Calculated properties

HSE06 ΔSCF on r2SCAN+rVV10 geometries gives a surface O atom (bonded to 3 Hf, and to W of the adsorbate; 0.8 Å below the adsorbate-free surface's top heavy atom) beside the adsorbed product of the step WF6 → WF5* + F* on bare monoclinic-phase HfO2 (-111) substrate (coverage 0.76 × 10¹⁴ cm⁻²) (remark: its lab check passed, but had no case like this; the product may have lower forms) an O 1s binding energy (referenced to the vacuum level of the adsorbate-free surface, calibrated to one measured line) of 536.66 eV and an O 1s core-level shift with respect to the substrate line of 1.18 eV. r2SCAN ΔSCF on r2SCAN+rVV10 geometries predicts that a surface O atom (bonded to 3 Zr, and to W of the adsorbate; 0.3 Å below the adsorbate-free surface's top heavy atom) beside intact adsorbed WF6 on bare monoclinic-phase ZrO2 (-111) substrate (coverage 0.75 × 10¹⁴ cm⁻²) (remark: its lab check passed, but had no case like this; at best metastable, as a reacted form is lower) has an O 1s binding energy (referenced to the vacuum level of the adsorbate-free surface, calibrated to one measured line) of 536.91 eV, an O 1s core-level shift with respect to the substrate line of 1.76 eV, an initial-state term of ΔEB(O 1s) relative to the substrate line of 1.44 eV and a final-state (screening) contribution to the O 1s binding energy shift from the substrate line of 0.32 eV.